W_i in silicon (Si) (charge +1, spin 1/2, about C3v symmetry, nucleus: Si with 4 Si at 2.34 to 2.38 Å and 1 W at 2.50 Å, 2.5 Å from the atom with the most spin) was studied in r2SCAN on HSE06 geometries (remark: sensitive to the k-mesh; rough, as it's sensitive to the k-mesh; the isotropic part lacks core polarization), where its ²⁹Si isotropic hyperfine coupling constant equals 37.6 MHz and its anisotropic ²⁹Si hyperfine constant b (A∥ = a + 2b) equals -1.50 MHz.